With PBE0, we obtain for K2C3O4F6 (space group Pnnm) a calculated smallest direct band-gap energy Eg,dir of 8.40 eV, a theoretical density of 2.09 g cm⁻³ and a formation energy ΔEcp relative to the most competing phases of 17 meV per atom. Calculations on Li2Fe3SbO8 (space group P63mc) with r2SCAN+U yield a calculated smallest direct band-gap energy Eg,dir of 2.00 eV. With DFT-HSE06, we obtain for Sr2ZrSiO6 (space group Fm-3m) a calculated smallest direct band-gap energy Eg,dir of 5.43 eV. Calculations on Sb2TeI (space group R-3m) with DFT-HSE06 yield a calculated smallest direct band-gap energy Eg,dir of 0.50 eV. Calculations on ReIrGa4 (space group F222) with DFT-HSE06 yield a calculated smallest direct band-gap energy Eg,dir of 1.94 eV. Calculations on layered perovskite K2MnF4 with DFT-r2SCAN yield a calculated smallest direct band-gap energy Eg,dir of 3.17 eV. Calculations on NbSiSe4Br4 (space group P-1) with DFT-HSE06 yield a calculated smallest direct band-gap energy Eg,dir of 1.80 eV. With DFT-r2SCAN, we obtain for KLaScOsO6 (space group P1) a calculated smallest direct band-gap energy Eg,dir of 1.02 eV. Calculations on Ba4Ta2O9 (space group P63/mmc) with DFT-r2SCAN yield a calculated smallest direct band-gap energy Eg,dir of 4.13 eV. Calculations on BaSmCuS3 (space group Cmcm) with DFT-PBE (remark: 4f levels left out) yield a calculated smallest direct band-gap energy Eg,dir of 1.36 eV. With HSEsol, we obtain for CsBi2Br7 (space group Pnma) a calculated smallest direct band-gap energy Eg,dir of 3.45 eV, a theoretical density of 5.18 g cm⁻³ and a formation energy ΔEcp relative to the most competing phases of 1 meV per atom. With DFT-HSE06, we obtain for Cu2GaSiPS3 (space group Pmn21) a calculated smallest direct band-gap energy Eg,dir of 1.48 eV. Calculations on Ba2BiSbO6 (space group C2/m) with DFT-r2SCAN yield a calculated smallest direct band-gap energy Eg,dir of 3.29 eV. With HSE06+D3, we obtain for CsAuO (space group I4/mmm) a calculated smallest direct band-gap energy Eg,dir of 2.42 eV, a theoretical density of 7.49 g cm⁻³ and a formation energy ΔEcp relative to the most competing phases of -27 meV per atom. Experiment gives CsAuO (tetragonal, KAgO type, I-4) a density of 7.26 g/cm³ (directly measured density). Calculations on CdAuF7 (space group P-1) with DFT-HSE06 yield a calculated smallest direct band-gap energy Eg,dir of 3.61 eV. With DFT-HSE06, we obtain for Cs2NaAlF6 (space group P-6m2) a calculated smallest direct band-gap energy Eg,dir of 7.32 eV.